Simulation summary

compound & case & method & remark & energy barrier for the surface reaction from the adsorbed initial state [eV] \\
\hline
reaction CH3C(CH2)C(CH3)CH2O* → dmbd* + O* on Ru(10-15) & dmbd: 2,3-dimethylbutadiene & r²SCAN+rVV10//rev-vdW-DF2 & the same calculation in rev-vdW-DF2 missed its lab check & 0.78 \\
dissociation of adsorbed MoO$_{2}$(C$_{2}$H$_{5}$)Cl into adsorbed MoO$_{2}$(C$_{2}$H$_{4}$)Cl and H on Mo(110) & - & rev-vdW-DF2 & this method missed its lab check & 0.67 \\